[hybrid DFT (HSE06)] BaAuIn₃ [I4mm, no. 107]: bulk elastic modulus = 50 GPa
[DFT (PBEsol)] Ga₃BP₄ [P4̄m2, no. 115]: stiffness matrix element C13 = 67.58 GPa, stiffness matrix element C33 = 174.2 GPa, stiffness matrix element C44 = 76.69 GPa, Voigt-Reuss-Hill Poisson ratio ν_VRH = 0.238, empirical Vickers hardness estimate = 9.528 GPa, aggregate compressional wave velocity V_P = 6.751 km/s
[r2SCAN+D3(BJ)] Ag₂HgSiTe₄ [Pmn2₁, no. 31]: computed lowest direct bandgap = 0.312 eV
[DFT (r2SCAN)] InGa3SbAs3 [Amm2], at 2 GPa: volume per atom = 24.9 Å³ per atom